Simulation summary

OH-terminated amorphous InGaZnO4 (6.9 OH nm⁻²), surface O atom (bonded to Ga and In, and to Zn of the adsorbate; 0.4 Å below the adsorbate-free surface's top heavy atom; one of 2 alike) beside the adsorbed product of the step O-H* + O-ZnEt* → (O)2Zn* + C2H6 (earlier: ZnEt2 binds at O-H and loses Et as C2H6), coverage 0.86 × 10¹⁴ cm⁻² by r²SCAN+rVV10 (remark: one small patch, and a learned potential made the glass; the surface is metastable, as it has a lower form; the product may have lower forms) → bonded O–Ga distance 1.87 Å, bonded O–In distance 2.04 Å, length of the O-Zn bond to the adsorbed species 2.00 Å